DFT results

| formula | functional | remark | result |
|---|---|---|---|
| CCC/NbSi<sub>2</sub>(10-12) (Si-terminated) | optB88-vdW//rev-vdW-DF2 | the same calculation in rev-vdW-DF2 missed its lab check; the surface itself rearranges | reaction energy of formation from gaseous CH<sub>4</sub> and gaseous H<sub>2</sub> 4.13 eV |
| CH<sub>2</sub>C(O)CHCO on Cu(111) | RPBE//rev-vdW-DF2 | the same calculation in rev-vdW-DF2 missed its lab check | formation energy w.r.t. CH<sub>4</sub>(g) + H<sub>2</sub>O(g) + H<sub>2</sub>(g) 7.99 eV |